{"formula": "InGaZnO₄ in the amorphous state", "case": "O atom (bonded to 1 In, 1 Ga and 2 Zn; 3.00 Å from the defect) at an O vacancy holding one H (charge +1; as H on metal; the missing O was bonded to 1 In, 1 Ga and 1 Zn; nearest metals Ga at 2.0 Å, In at 2.3 Å, Zn at 2.5 Å, Ga at 2.8 Å and Ga at 3.2 Å)", "xc": "LAK on r²SCAN geometries", "remark": "such values missed their lab check; a learned potential made the glass", "electric quadrupole coupling constant C_Q of the O-17 nucleus [MHz]": -2.86}